Simulation summary

Q: What does DFT-LDA give for GaInB2N4 [Cm] (remark: doubtful: it includes the strain energy of another functional's geometry)?
A: The formation energy is -0.47 eV atom⁻¹.

Q: What does GGA-PBE give for HgLi3B4C4 [P2/m]?
A: The formation energy is -0.12 eV atom⁻¹.

Task: estimate the r²SCAN result for P2TeO8 [Pnnm] (initialized in the P21/c phase) (remark: doubtful: it includes the strain energy of another functional's geometry).
Answer: formation energy -1.69 eV atom⁻¹

Q: What does DFT-LDA give for ordered TiSi0.5Ge0.5 [C2/m]?
A: The formation energy is -0.55 eV atom⁻¹.

Task: estimate the r²SCAN result for BaCu2GeO4 [P-3m1] (remark: doubtful: it includes the strain energy of another functional's geometry).
Answer: formation energy -1.03 eV atom⁻¹

Task: estimate the GGA-PBE result for Ti2WHfSi4 [Pm].
Answer: formation energy -0.56 eV atom⁻¹

Q: What does PW91 give for 2H-SiC [P63mc] (remark: doubtful: it includes the strain energy of another functional's geometry)?
A: The formation energy is -0.28 eV atom⁻¹.
Experiment gives SiC (3C, F-43m) a formation enthalpy of -62.7 kJ/mol (298 K).

Task: estimate the GGA-PBEsol result for ordered Cd1.5Zn0.5SnO3 [P4mm] (remark: doubtful: it includes the strain energy of another functional's geometry).
Answer: formation energy -0.91 eV atom⁻¹

Q: What does SevenNet-l3i5 (machine-learned potential) give for Al2LuLaO6 [P4/mmm]?
A: The formation energy is -3.22 eV atom⁻¹.

Q: What does SevenNet-0 (machine-learned potential) give for SnHfSr2O6 [P4/m]?
A: The formation energy is -2.85 eV atom⁻¹.

Q: What does r2SCAN+rVV10 give for Zn2MgCd3O6 [P31m]?
A: The formation energy is -1.58 eV atom⁻¹.

Q: What does PBEsol+D3 give for AlGa5P2As4 [R3] (remark: doubtful: it includes the strain energy of another functional's geometry)?
A: The formation energy is -0.36 eV atom⁻¹.

Task: estimate the PET-MAD-S 1.6 (machine-learned potential) result for GeSi2N4 [Pm].
Answer: formation energy -0.93 eV atom⁻¹

Q: What does GGA-PBE give for La2Ni3Ge5 [Ibam]?
A: The formation energy is -0.68 eV atom⁻¹.

Q: What does GGA-PBEsol give for TiVHfN3 [P-3m1] (P-3m1 atomic arrangement with 0% mixed pairs)?
A: The formation energy is -1.66 eV atom⁻¹.

Q: What does SevenNet-0 (machine-learned potential) give for HfTa2N3 [P-3m1]?
A: The formation energy is -1.22 eV atom⁻¹.

Task: estimate the SCAN result for MoWTa [I4mm] (remark: doubtful: it includes the strain energy of another functional's geometry).
Answer: formation energy -0.16 eV atom⁻¹

Task: estimate the GGA-PBEsol result for ordered W0.5Mo0.5N [P-3m1].
Answer: formation energy -0.50 eV atom⁻¹

Q: What does PET-OMAD-S (machine-learned potential) give for ordered Sc0.4In0.4Al0.2N [R3m]?
A: The formation energy is -0.98 eV atom⁻¹.

Task: estimate the GGA-PBE result for Sn2GeSi3N8 [Pm] (remark: doubtful: it includes the strain energy of another functional's geometry).
Answer: formation energy -0.31 eV atom⁻¹

Q: What does GGA-PBEsol give for NiCo2RuSi8 [Cm]?
A: The formation energy is -0.50 eV atom⁻¹.

Q: What does PBE+U give for ordered Cs0.5Na3.5CoO3 [C2/m]?
A: The formation energy is -1.49 eV atom⁻¹.

Q: What does r²SCAN give for ZnVAs [C2] (remark: doubtful: it includes the strain energy of another functional's geometry)?
A: The formation energy is -0.07 eV atom⁻¹.

Q: What does PBE+U give for GdNi5Ge [P63/mmc]?
A: The formation energy is -0.35 eV atom⁻¹.